Computed values

Ag$_{3}$Ge in P$\bar{6}$m2, #187; DFT-LDA (remark: doubtful); average Fermi velocity: 10.85 10⁵ m/s